Computed values

| Compound | Space group | Method | Result |
|---|---|---|---|
| PaCu$_{4}$Al$_{2}$ | I4/mmm, tetragonal | r²SCAN | Im ε$_{inter}$ at ħω = 3 eV 15; Im ε$_{inter}$ at ħω = 5 eV 10 |
| Sc2Ir3Ga | P63/mmc | r²SCAN | Im ε$_{inter}$ at ħω = 0.5 eV 83; Im ε$_{inter}$ at ħω = 0.75 eV 55; Im ε$_{inter}$ at ħω = 1 eV 45; Im ε$_{inter}$ at ħω = 1.25 eV 46; Im ε$_{inter}$ at ħω = 1.5 eV 27; Im ε$_{inter}$ at ħω = 2 eV 19 |